Simulation summary

SiH₄ on the bare copper (100) surface, coverage 0.99 per nm², intact / r2SCAN+rVV10 (remark: at best metastable, as a reacted form is lower in r2SCAN+rVV10) / shortest bond from adsorbate Si to surface Cu 2.35 Å / shortest bond from adsorbate H to surface Cu 1.61 Å / largest change in Si-H bond length on adsorption 0.200 Å